Computed values

We ran ωB97X-D3(BJ) on gaseous P(NH2)(NHtBu)2 (name: aminobis(tert-butylamino)phosphine) and found that its length of the shortest bond between central P and ligand N is 1.690 Å, its longest P–N distance from the central atom to a ligand is 1.741 Å, its smallest N–P–N bond angle is 93 degrees and its largest angle subtended at P by two N atoms is 107 degrees.